Task: estimate the DFT (PBEsol) result for the (100) surface of AgVF6 (C2/m) (11.8 Å film).
Answer: E_vac − E_CBM 6.42 eV

Q: What does HISS give for a (110) slab of CaScAuTe3 (P2_1/m, monoclinic) (10.9 Å film)?
A: The E_vac − E_CBM is 3.46 eV.

Q: What does SCAN give for the (010) surface of Al5P2As2Sb (Cm) (8.0 Å film)?
A: The E_vac − E_CBM is 4.23 eV.

Q: What does HSE06 hybrid DFT give for a (100) slab of Ge2Si (C2, monoclinic) (8.3 Å film, hydrogen-capped)?
A: The E_vac − E_CBM is 3.15 eV.

Task: estimate the HISS result for a nanosheet of NiNb2S6 (C2/m, monoclinic) (2 layers) (remark: doubtful).
Answer: E_vac − E_CBM 5.87 eV

Q: What does rMS-RPBEl give for a (010) slab of Ag2HgGeS3Se (Cm, monoclinic) (7.9 Å film)?
A: The E_vac − E_CBM is 4.25 eV.

Task: estimate the TM result for a (11-20) slab of CdZn4Se2Te3 (R3m, rhombohedral) (8.4 Å film).
Answer: E_vac − E_CBM 3.63 eV

Task: estimate the HSE06 hybrid DFT result for a (010) slab of orthorhombic-II HfO2 (8.2 Å film).
Answer: E_vac − E_CBM 2.74 eV
In experiments on HfO2 (phase not stated), the electron affinity is 2.7 eV.

Q: What does DFT-LDA give for the (010) surface of SbAlTe3 (P21/m) (4.0 Å film)?
A: The E_vac − E_CBM is 4.09 eV.

Q: What does r2SCAN+rVV10 give for a (110) slab of Cs2NaCrF6 (Fm-3m, cubic) (9.2 Å film)?
A: The E_vac − E_CBM is 2.37 eV.

Q: What does r2SCAN meta-GGA give for a (0001) slab of SnGe (P6_3/mmc, hexagonal) (7.1 Å film, hydrogen-capped)?
A: The E_vac − E_CBM is 4.34 eV.

Q: What does DFT-LDA give for a (100) slab of Ga2STe2 (Imm2, orthorhombic) (12.3 Å film)?
A: The E_vac − E_CBM is 4.05 eV.